Computed values

tetragonal MnCo₅Zn₂ (space group I4/mmm) by r²SCAN -> electronic DOS in a window of about ±0.2 eV centered on the Fermi energy 0.711 states/eV per atom, spin polarisation of the electronic states near the Fermi level -47.25 %, shear modulus (VRH average) 83.64 GPa, Young's modulus (Voigt–Reuss–Hill average) 213.5 GPa, C11 313.1 GPa, C12 37.70 GPa
La2NiAl4Ge2 (space group I4/mmm), (100) surface, 4.2 Å film by GGA-PBEsol -> electronic DOS in a window of about ±0.2 eV centered on the Fermi energy 0.578 states/eV per atom
tetragonal Ti₂TaMo₃ (space group P4mm), (110) facet, 4.4 Å film by HSE -> electronic DOS in a window of about ±0.2 eV centered on the Fermi energy 0.855 states/eV per atom
Co₂Pt, thin film exposing the (001) face, about 11 Å thick by WC -> electronic DOS in a window of about ±0.2 eV centered on the Fermi energy 1.256 states/eV per atom, highest spin moment of any atom 1.981 μ_B
tetragonal ordered Mg₂.₅Zn₀.₅Cu₂ (space group P4/mmm) by HSE -> electronic DOS in a window of about ±0.2 eV centered on the Fermi energy 0.247 states/eV per atom
monoclinic Ba₃Ga₂ (space group C2/c), (110) facet, 6.1 Å film by r2SCAN+SOC -> electronic DOS in a window of about ±0.2 eV centered on the Fermi energy 0.910 states/eV per atom
HfRhAs (space group P-62m), (10-10) surface, 5.7 Å film by HSE -> electronic DOS in a window of about ±0.2 eV centered on the Fermi energy 0.569 states/eV per atom
hexagonal scandium monoselenide (space group P6̄m2), (112̄0) facet, 16.3 Å film by r²SCAN -> electronic DOS in a window of about ±0.2 eV centered on the Fermi energy 0.947 states/eV per atom
monoclinic Y₂PdGe (space group P2₁/m) by r2SCAN+SOC -> electronic DOS in a window of about ±0.2 eV centered on the Fermi energy 0.259 states/eV per atom
monoclinic MnCoPt₂Ni₂ (space group P2/m), (001) facet, 12.7 Å film by HSE -> electronic DOS in a window of about ±0.2 eV centered on the Fermi energy 0.221 states/eV per atom, spin polarisation of the electronic states near the Fermi level -15.71 %, highest spin moment of any atom 4.006 μ_B
tetragonal Mg₄La₅Al (space group P4/mmm), (110) facet, 10.9 Å film by HSE12s -> electronic DOS in a window of about ±0.2 eV centered on the Fermi energy 0.816 states/eV per atom
fluorite-type titanium hydride, (111) facet, 12.6 Å film by GGA-PBEsol (remark: doubtful: the average over energy may be far from the value at the Fermi level itself, and can even change the other way) -> electronic DOS in a window of about ±0.2 eV centered on the Fermi energy 0.700 states/eV per atom
BaMg₂Au, thin film exposing the (001) face, about 13 Å thick (on the ordered crystal's own axes), with In for the outermost Mg by HSEsol -> electronic DOS in a window of about ±0.2 eV centered on the Fermi energy 0.545 states/eV per atom
tetragonal Y₅Te (space group P4/mmm), (110) facet, 10.7 Å film by GGA-PBEsol -> electronic DOS in a window of about ±0.2 eV centered on the Fermi energy 1.395 states/eV per atom
trigonal ordered Ba₀.₅Ca₀.₅AgZn (space group P3̄m1), (112̄0) facet, 9.3 Å film by HSEsol+SOC -> electronic DOS in a window of about ±0.2 eV centered on the Fermi energy 0.487 states/eV per atom
tetragonal Rh₃PtAl₄ (space group P4/mmm) by r²SCAN -> electronic DOS in a window of about ±0.2 eV centered on the Fermi energy 0.293 states/eV per atom
rhombohedral Nb₂CSe₂ (space group R3̄m) by LDA (VWN) -> electronic DOS in a window of about ±0.2 eV centered on the Fermi energy 0.227 states/eV per atom
tetragonal MgLaGa₂Al (space group I4̄m2) by rev-vdW-DF2 -> electronic DOS in a window of about ±0.2 eV centered on the Fermi energy 0.500 states/eV per atom
tetragonal CaIr₂SiGe (space group I4mm), (100) facet, 8.2 Å film by v2-sregTM -> electronic DOS in a window of about ±0.2 eV centered on the Fermi energy 0.398 states/eV per atom
tetragonal NpAsS (space group P4/nmm) by HISS -> electronic DOS in a window of about ±0.2 eV centered on the Fermi energy 0.156 states/eV per atom, spin polarisation of the electronic states near the Fermi level 44.24 %, highest spin moment of any atom 3.572 μ_B
TiPdIn, (10-10) film, about 8 Å thick by GGA-PBEsol (remark: doubtful: the average over energy may be far from the value at the Fermi level itself, and can even change the other way) -> electronic DOS in a window of about ±0.2 eV centered on the Fermi energy 1.205 states/eV per atom
monoclinic LaSc₂Rh₉ (space group C2/m), (100) facet, 8.4 Å film by HSE -> electronic DOS in a window of about ±0.2 eV centered on the Fermi energy 0.450 states/eV per atom
trigonal Rh₂Co (space group P3̄m1), (101̄0) facet, 4.6 Å film by HSE -> electronic DOS in a window of about ±0.2 eV centered on the Fermi energy 0.432 states/eV per atom, spin polarisation of the electronic states near the Fermi level -22.88 %, highest spin moment of any atom 2.314 μ_B
rhombohedral ordered Ga₀.₄Al₀.₆ (space group R3̄m), (101̄1) facet, 10.0 Å film by HSE -> electronic DOS in a window of about ±0.2 eV centered on the Fermi energy 0.352 states/eV per atom